DFT results

crystal & symmetry & case & functional & remark & result \\
\hline
Ga$_{2}$AlAs$_{3}$ & #9 & (010) slab, film 10.4 angstroms in thickness & PBEsol & - & surface energy σ 0.62 J/m^2 \\
Ti$_{3}$Ga$_{5}$ & #47 & neutral gallium vacancy (V$_\text{Ga}$) (site 4 of 4), simulation box of 32 atoms & r2SCAN & - & N(E) within ~0.4 eV of E$_{F}$ 0.533 states/eV per atom \\
RbK2H2F & No. 139 & - & HSE06 & - & formation energy -1.06 eV per atom \\
SrMgPdSi$_{2}$ & #119 & (100) slab, film 4.2 angstroms in thickness & mBEEF & doubtful & N(E) within ~0.2 eV of E$_{F}$ 0.498 states/eV per atom \\
Zr$_{3}$NbRu & #160 & - & r2SCAN & - & computed electronic band gap 0.00 eV \\
ordered Sn$_{0.25}$Ge$_{0.75}$ & #63 & - & r2SCAN & - & N(E) within ~0.4 eV of E$_{F}$ 0.041 states/eV per atom \\
Sn$_{2}$Pb$_{2}$GeSTe$_{4}$ & #44 & - & HSE06 & - & photon energy at which the absorption coefficient reaches 10 μm⁻¹ 1.224 eV; power reflection coefficient at 589 nm 61.13 %; refractive index at a wavelength of 589 nm 4.642; extinction coefficient at 589 nm 3.993; refractive index at a wavelength of 193 nm 1.246; extinction coefficient at 193 nm 1.748 \\
LaCoSb2 & P4/nmm & (100) surface, 6.5 Å film & PBEsol & - & maximum spin magnetic moment on a single atom 0.209 μB \\
TiGeSi$_{2}$O$_{8}$ & #6 & germanium-site aluminum (Al$_\text{Ge}$), 1/4 substitution & HSE06 & - & computed largest energy gap near the Fermi level 2.874 eV; computed HOMO-LUMO gap 0.000 eV \\
ZrTiVSe$_{6}$ & #8 & - & r²SCAN+D3(BJ) & - & ν$_{VRH}$ 0.311 \\
Ru$_{5}$Ir$_{6}$Co & #71 & - & PBEsol & - & magnetic moment per atom 0.07 μB per atom \\
Mn2SbVO6 & P21/c & - & r²SCAN+rVV10 & not the ground state; doubtful: it includes the strain energy of another functional's geometry & formation energy -2.05 eV per atom \\